- ordered GaP₀.₅Sb₀.₅ (Cm, monoclinic): HSE06 (remark: doubtful: the step to a band edge, which was taken from another method's bands, may not hold here) calculated band gap 0.00 eV
- ordered Sn₀.₅Ge₀.₂₅Si₀.₂₅O₂ (Imm2, orthorhombic): LDA calculated band gap 1.94 eV